DFT results

Formula	System	Method	Remark	Core-level Al 2p3/2 binding-energy shift (relative to the substrate's own line) [eV]	Initial-state part of the Al 2p3/2 shift (relative to the substrate's own line) [eV]
hydroxylated α-Al2O3(0001) surface with 15.3 bridging OH groups per nm²	Al atom (in CH3Al; bonded to C, and to 3 O of the surface) of the adsorbed product of the step O-H* + O-AlMe2* → (O)2AlMe* + CH4 (earlier: AlMe3 monomer binds at O-H and loses Me as CH4), 0.73 nm⁻² coverage	r2SCAN ΔSCF on r2SCAN+rVV10 geometries	its lab check passed, but had no case like this; the product may have lower forms	-0.27	-0.61